{"compound": "IrAuIn4", "space_group": "R-3m", "system": "(11-20) surface, 6.9 Å film", "method": "PET-MAD-S 1.6 (machine-learned potential)", "E_surf [J/m2]": 0.93}
{"compound": "ordered Zr0.5Ti0.5N", "space_group": "P4/mmm", "system": "(110)-oriented surface, film thickness 6.7 Å", "method": "PET-MAD-S 1.6 (machine-learned potential)", "E_surf [J/m2]": 1.36}
{"compound": "PtCoGeSi", "space_group": "P2_1", "system": "(001)-oriented surface, film thickness 16.5 Å", "method": "DFT-PBEsol", "E_surf [J/m2]": 1.10}
{"compound": "FeB-type titanium monosilicide", "space_group": "Pnma", "system": "(100)-oriented surface, film thickness 13.1 Å", "method": "DFT-r2SCAN", "remark": "doubtful: it includes the strain energy of another functional's geometry", "E_surf [J/m2]": 2.45}
{"compound": "tetragonal SrTiO3", "space_group": "I4/mcm", "system": "(100) surface, 5.6 Å film", "method": "MACE-MPA-0+D3(BJ) (machine-learned potential)", "E_surf [J/m2]": 1.19}
{"compound": "3C-gallium phosphide", "system": "(110)-oriented surface, film thickness 11.6 Å", "method": "MACE-MPA-0 (machine-learned potential)", "E_surf [J/m2]": 0.74, "expt.": "surface energy = 0.94 J/m² ((110) face, fracture energy, fracture experiments)"}
{"compound": "CsCl-type ruthenium monosilicide", "system": "(110)-oriented surface, film thickness 16.5 Å", "method": "SevenNet-0 (machine-learned potential)", "E_surf [J/m2]": 0.66}
{"compound": "titanium orthosilicate (TiSiO4)", "space_group": "Pmn2_1", "system": "(100)-oriented surface, film thickness 8.4 Å", "method": "DFT-PBE", "remark": "doubtful: it includes the strain energy of another functional's geometry", "E_surf [J/m2]": 1.22}
{"compound": "Al3Ga2InAs6", "space_group": "Cm", "system": "(010)-oriented surface, film thickness 12.2 Å", "method": "WC", "remark": "doubtful: it includes the strain energy of another functional's geometry", "E_surf [J/m2]": 0.76}
{"compound": "TeS3", "space_group": "Im-3m", "system": "(111)-oriented surface, film thickness 4.8 Å", "method": "DFT-PBEsol", "remark": "doubtful: it includes the strain energy of another functional's geometry", "E_surf [J/m2]": 0.29}
{"compound": "YSc2N3", "space_group": "I4/mmm", "system": "(110) surface, 4.6 Å film", "method": "PET-OMAD-S+D3(BJ) (machine-learned potential)", "E_surf [J/m2]": 1.65}
{"compound": "AlVScAs", "space_group": "Pmn2_1", "system": "(100)-oriented surface, film thickness 5.6 Å", "method": "BLYP", "remark": "doubtful: it includes the strain energy of another functional's geometry", "E_surf [J/m2]": 0.61}
{"compound": "Co", "space_group": "Fm-3m", "system": "(110) surface, 8.6 Å film", "method": "revPBE", "remark": "doubtful: it includes the strain energy of another functional's geometry", "E_surf [J/m2]": 2.28, "expt.": "Co (Fm-3m): mean surface energy = 2.282 J/m² (high temperature, near melting point)"}
{"compound": "Cu2Au", "space_group": "P-3m1", "system": "(11-20)-oriented surface, film thickness 6.8 Å", "method": "PET-OMat-S (machine-learned potential)", "E_surf [J/m2]": 1.19}
{"compound": "ilmenite-type MgSnO3", "space_group": "R-3", "system": "(0001) surface, 13.9 Å film", "method": "DFT (LDA)", "E_surf [J/m2]": 1.17}
{"compound": "ordered Sn0.5Si0.5O2", "space_group": "Pmn2_1", "system": "(100)-oriented surface, film thickness 4.4 Å", "method": "DFT-r2SCAN", "E_surf [J/m2]": 1.81}